Computed values

Task: estimate the r²SCAN result for interstitial H paired with Rh substituting for Cu in copper [Fm-3m, No. 225] (108-site supercell, 3.18 Å apart, sharing 3 host neighbours, H beside 6 Cu).
Answer: minimum H-Cu distance 1.80 Å